PdPtIn [C2/m] | DFT-r2SCAN | resistivity–mean free path product along the worst axis 24.5 ×10⁻¹⁶ Ω m²